Simulation summary

## Mo(110)-(2×1) with 0.5 ML of O in threefold hollow sites, O atom (in C5MoO5; bonded to C; 3.6 Å above the adsorbate-free surface's top heavy atom; one of 2 alike) of reacted Mo(CO)6 (split into C5MoO5 (on Mo and O) and CO (on Mo)), adsorbed at a surface density of 0.89 × 10¹⁴ per cm²
r²SCAN+rVV10 results
remark: other products may be lower
r(O-C): 1.14 angstrom

## gaseous BBr3(py)⁻, doublet, anion of: tribromo(pyridine)boron
ωB97X-D3(BJ) results
highest bromine atomic spin population (Hirshfeld): 0.02
Hirshfeld spin population on the pyridine ligand: 0.94

## gas-phase reaction Be(NEt2)2 → Be(NEt2) + NEt2
r²SCAN-D4//PBE0-D3(BJ) results
remark: not checked against measurements
bond dissociation enthalpy at 298 K: 396.0 kJ mol⁻¹

## monoclinic indium gallium zinc oxide (InGaZnO₄) in P2/m, monoclinic, defect pair of Si incorporated on the Ga sublattice and N incorporated on the O sublattice, Ga and Zn ordered in rows, charge +1, C1 symmetry, local vibrational mode: the 3rd highest of 4
DFT (r2SCAN) results
remark: its lab check passed, but had no case like this
isotopic shift Δν in the harmonic approximation (³⁰Si relative to ²⁸Si at the Si atom of the defect): -0.6 cm⁻¹
harmonic wavenumber shift Δν for ¹⁵N-for-¹⁴N substitution at the defect's nitrogen atom: -6.1 cm⁻¹